According to HSE06, YbLi2GeS4 [I-42m, tetragonal] has a calculated direct band gap of 2.03 eV.
At the r2SCAN level, Sc4BN5 [P21] shows a calculated direct band gap of 0.91 eV.
At the HSE06 level, Ni6MnFe2Si3O16 [R3m] shows a calculated direct band gap of 3.00 eV.
At the r2SCAN+rVV10 level, Ga2AlSbTe6 [P21/c] shows a calculated direct band gap of 0.99 eV.
At the r2SCANh level, NiCuF7 [P-1, triclinic] shows a calculated direct band gap of 1.52 eV, a crystal density of 3.84 g/cm3 and an energy relative to competing phases of 88 meV per atom.
According to HSE06, ScCaRbS3 [P21/m, monoclinic] has a calculated direct band gap of 2.80 eV.
According to HSE06, AlSc3YLa3O12 [P1, triclinic] has a calculated direct band gap of 6.01 eV.
At the r2SCAN level, La2Ge2VN5 [Cc] (no spin) shows a calculated direct band gap of 1.27 eV.
According to HSE06, TcTi2O6 [Pnnm, orthorhombic] has a calculated direct band gap of 2.69 eV.
According to HSE06, Li2B3O4N [I-4m2, tetragonal] has a calculated direct band gap of 6.93 eV.
At the HSE06 level, ScAl2N3 [Cmc21] shows a calculated direct band gap of 4.19 eV, a crystal density of 3.40 g/cm3 and an energy relative to competing phases of 119 meV per atom.
At the HSE06 level, WFeN2 [P63/mmc, hexagonal] shows a calculated direct band gap of 1.50 eV.
According to HSE06, Fe3LaO6 [Iba2, orthorhombic] has a calculated direct band gap of 3.21 eV.
According to HSE06, ReTiCa2O6 [P21/c, monoclinic] has a calculated direct band gap of 1.79 eV, a crystal density of 5.97 g/cm3 and an energy relative to competing phases of 2 meV per atom.
According to r2SCAN+U, V4SiO9 [Pc, monoclinic] has a calculated direct band gap of 0.73 eV.
At the HSE06 level, BeCu2O4 [Fd-3m, cubic] shows a calculated direct band gap of 2.15 eV.